1. K₃SbO (space group P3m1, no. 156): r2SCAN+rVV10 bulk modulus B 14 GPa
2. Mn₄AlB₅ (space group Pmmm, no. 47): DFT-r2SCAN net spin moment 0.00 μB/atom
3. HfFeSn (space group P6₃mc, no. 186): DFT-r2SCAN calculated E_gap 0.00 eV
4. TiWPd₆(10-10) slab (space group P6₃/mmc, no. 194): DFT-r2SCAN γ_surf 1.80 J m-2
5. Hf₆Ge₄Si₄SbTe (space group Pmm2, no. 25): DFT-r2SCAN cell volume per atom 18.4 Å³ per atom
6. Cs₂Pd₃ (space group R-3m, no. 166): DFT-r2SCAN formation energy from the elements 0.11 eV per atom
7. GeSiB₆ (space group Imma, no. 74): DFT-r2SCAN electronic dielectric permittivity εel (r2SCAN meta-GGA) 10.41
8. MgPd₄ (space group P2₁3, no. 198): RPBE E_ads(H) from RPBE -0.46 eV
9. Rb2PdTeO5 (space group Cmcm): DFT-r2SCAN cell volume per atom 15.6 Å³ per atom
10. InGaAs₂ (space group F-43m, no. 216): the study of doping limits (r2SCAN, against HSE06's band edges) p-type doping limit above the VBM -0.60 eV, CBM energy minus n-type Fermi-level pinning energy -1.02 eV
11. La₅Si₃(0001) slab (space group P6₃/mcm, no. 193), another cut: DFT-r2SCAN work function 2.14 eV
12. Bi3O4F (space group I23): DFT-PBEsol density 8.89 g/cm3, energy relative to competing phases 15 meV per atom